r²SCAN run on interstitial C at the (131) twin boundary in C54 TiSi2, 2.74 solute atoms per nm², with a the shortest axis and c the longest finished: minimum C–Si separation = 1.85 angstrom, minimum C–Ti separation = 2.06 angstrom, Bader charge qB of the C impurity = -2.73 e, segregation-induced normal expansion of the grain boundary, relative to the undecorated boundary = 0.24 angstrom
r²SCAN run on interstitial C at the Σ9 (221)[1-10] symmetric tilt grain boundary in fluorite CoSi2, areal solute density 2.36 atoms/nm² finished: minimum C–Si separation = 1.85 angstrom, minimum C–Co separation = 1.88 angstrom, Bader charge qB of the C impurity = -2.31 e, segregation-induced normal expansion of the grain boundary, relative to the undecorated boundary = 0.15 angstrom
r²SCAN run on cubic ruthenium monosilicide (space group Pm-3m, cubic), interstitial C (C_i) diffusion, at the highest-energy saddle point for 3D diffusion, C coordinated by 3 Si and 2 Ru finished: d_min(C-Si) = 1.76 angstrom, d_min(C-Ru) = 1.91 angstrom, distance from C to the nearest ideal Si lattice site = 1.40 angstrom, jump length λ of the carbon atom = 2.06 angstrom
r²SCAN run on (101) twin boundary in MnP-type NiSi with interstitial carbon, areal solute density 0.99 atoms/nm² (remark: a lower structure may exist) finished: minimum C–Si separation = 1.94 angstrom, minimum C–Ni separation = 1.96 angstrom, Bader charge qB of the C impurity = -1.32 e, segregation-induced normal expansion of the grain boundary, relative to the undecorated boundary = 0.02 angstrom